Simulation summary

Hg2Cd2SSe3 in P3m1, No. 156, Te substitutional on S, 1 in 4; r²SCAN; unit cell dimension a 4.340 Å; unit-cell parameter c 14.16 Å; average distance from the dopant site to its 4 nearest neighbors 2.796 Å; relative change in mean atomic volume 1.965 %